Computed values

- PtTiS4 (space group P2/m): r2SCAN+rVV10 energy above hull 79 meV/atom, cohesive energy 4.79 eV/atom, density 5.32 g/cm³, formation energy with spin-orbit coupling -0.903 eV/atom